Crystal & Space group & Case & Method & Remark & Result & experiment \\
\hline
tetragonal La$_{2}$PdCuSb$_{4}$ & P-4m2, No. 115 & - & PET-MAD-S 1.6 (machine-learned potential) & - & lowest optical phonon at the zone centre (negative if imaginary) 28.79 cm⁻¹ & - \\
orthorhombic W$_{2}$AlNi & Pmm2, No. 25 & 8 GPa & GGA-PBEsol & - & density of states at the Fermi level 0.983 states/eV per atom; mean Fermi velocity 2.580 10⁵ m/s & - \\
rhombohedral Ir$_{4}$PtNi$_{2}$Al & R-3m, No. 166 & - & PET-OMat-S (machine-learned potential) & without LO-TO splitting & highest zone-center phonon frequency 408 cm-1 & - \\
orthorhombic FePI & Pmn2$_{1}$, No. 31 & - & r²SCAN & - & calculated band gap 0.65 eV & - \\
W3MoO12 & P4 & -2% biaxial strain in the (001) plane & PET-OMAD-S (machine-learned potential) & - & volume 13.2 Å³/atom & - \\
orthorhombic W$_{3}$TaGeSi$_{7}$ & Imm2, No. 44 & - & GGA-PBE & doubtful: it includes the strain energy of another functional's geometry & formation energy -0.30 eV/atom & - \\
ZrSSe & P3m1 & on the lattice of SnSSe & PBE+D3(BJ) & - & calculated band gap 0.59 eV & ZrSSe (P-3m1): band gap 1.46 eV (single crystal, n-type, approximate) \\
Pb2ZrTiO6 & I4/m & +2.4% biaxial strain in the (001) plane, other dimensions held & GGA-PBEsol & - & mean distance to the nearest neighbour 2.139 Å; shortest distance from Pb to its first shell of neighbours 2.685 Å; longest distance from Pb to its first shell of neighbours 3.093 Å & - \\
K2CoI4 & P21/m & +1.6% biaxial strain in the (001) plane, other dimensions held & GGA-PBEsol & - & net magnetic moment 0.43 μB/atom & - \\
tetragonal CoNiSi$_{4}$ & I4$_{1}$/amd, No. 141 & ε_[110] = +1.6%, uniaxial & GGA-PBE & - & density of states within about 0.4 eV of the Fermi level 0.205 states/eV per atom; energy relative to the unstrained cell 2.224 meV/atom; uniaxial stress, positive in tension 3.492 GPa & - \\
Pb4SnSe5 & I4/mmm & - & r²SCAN & doubtful: it includes the strain energy of another functional's geometry & formation energy -0.62 eV/atom & - \\
orthorhombic PdNi$_{6}$AgIn$_{4}$ & Pmm2, No. 25 & - & GGA-PBEsol & doubtful: it includes the strain energy of another functional's geometry & formation energy -0.01 eV/atom & - \\
trigonal Y$_{2}$CdSe$_{4}$ & P3m1, No. 156 & 0.5 GPa & GGA-PBEsol & - & hole mass (harmonic mean over directions) 1.497 m_e & - \\
ZrSnSe4 & - & sheet, +4.8% uniaxial strain in its plane, at right angles to a shortest lattice vector & GGA-PBEsol & - & density of states within about 0.2 eV of the Fermi level 0.185 states/eV per atom; energy relative to the unstrained cell 14.41 meV/atom; uniaxial stress, positive in tension 2.290 N/m & - \\
Cd2SeTe & P3m1 & - & GW (G0W0@PBE) & - & calculated smallest direct gap 0.762 eV & - \\
cobalt dichloride & - & atomically thin sheet, uniaxially strained by +1.5% along a shortest lattice vector, transverse dimensions unchanged & GGA-PBEsol & - & largest spin moment on one atom 2.470 μB; energy relative to the unstrained cell 0.401 meV/atom; uniaxial stress, positive in tension 0.445 N/m & - \\
Cu3MnVSb4 & P63/mmc & - & GGA-PBE & - & formation energy -0.05 eV/atom & - \\
tetragonal Ba$_{3}$Sn$_{2}$Te$_{7}$ & I4/mmm, No. 139 & 2 GPa & GGA-PBEsol & doubtful & density of states within about 0.4 eV of the Fermi level 0.328 states/eV per atom & - \\
LaPtSb & P-6m2 & - & r²SCAN & - & elastic constant C13 48.42 GPa; elastic constant C33 117.7 GPa; elastic constant C44 35.08 GPa; Poisson's ratio (Hill average) 0.355; longitudinal speed of sound in a polycrystal 3.725 km/s; transverse speed of sound in a polycrystal 1.768 km/s & - \\
BiSb$_{5}$Te$_{9}$ & - & atomically thin sheet, uniaxial strain of +2% in the sheet plane, transverse to the shortest primitive vector, no Poisson relaxation & HSE06@PBE & - & calculated band gap 0.94 eV & - \\
tetragonal SiPb & I-4m2, No. 119 & using the SiSn cell parameters & GGA-PBEsol & - & density of states within about 0.2 eV of the Fermi level 0.422 states/eV per atom; mean Fermi velocity 12.62 10⁵ m/s & - \\
tetragonal WMoRuO$_{9}$ & P4mm, No. 99 & - & DFT-LDA & doubtful: it includes the strain energy of another functional's geometry & formation energy -1.89 eV/atom & - \\
CuMnMo2O8 & P-1 & - & r²SCAN & - & net magnetic moment 0.33 μB/atom & - \\
rhombohedral tungsten(IV) selenide & R3m, No. 160 & using the WS$_{2}$ cell parameters & DFT-LDA & - & calculated smallest direct gap 1.550 eV & unstrained WSe2 (2H, P63/mmc): smallest direct gap 1.73 eV \\
monoclinic Al$_{3}$Ta$_{3}$N$_{8}$ & Pm, No. 6 & - & HSE06@PBE & - & calculated smallest direct gap 3.774 eV & - \\
β-Ge3N4 & P63/m & +1% biaxial strain in the (0001) plane, other dimensions held & PET-OMAD-S (machine-learned potential) & - & energy relative to the unstrained cell 3.375 meV/atom; mean in-plane stress, positive in tension 4.277 GPa & - \\
HfTiSiGe & Pm & - & GGA-PBEsol & - & formation energy -0.54 eV/atom & - \\
tetragonal In$_{2}$AlPAs$_{2}$ & I-4m2, No. 119 & - & DFT-LDA & - & hole mass (harmonic mean over directions) 0.109 m_e; shear modulus (Hill average) 34.50 GPa; Young's modulus (Hill average) 88.53 GPa; elastic constant C11 121.7 GPa; elastic constant C12 30.30 GPa & - \\
L12 Fe3Al & Pm-3m & - & SevenNet-l3i5 (machine-learned potential) & - & lowest optical phonon at the zone centre (negative if imaginary) 189.1 cm⁻¹ & - \\
orthorhombic Cu$_{2}$HOI & Pnma, No. 62 & 16 GPa & GGA-PBEsol & - & volume 12.0 Å³/atom & - \\
W2Mo2SeTe7 & P3m1 & -1% biaxial strain in the (0001) plane & rev-vdW-DF2 & doubtful & hole mass (harmonic mean over directions) 1.677 m_e & - \\
rhombohedral ordered Cd$_{0.5}$Zn$_{0.5}$Se$_{0.5}$Te$_{0.5}$ & R3m, No. 160 & ε_[1-100] = +1%, uniaxial & GGA-PBEsol & - & lowest optical phonon at the zone centre (negative if imaginary) 37.87 cm⁻¹ & - \\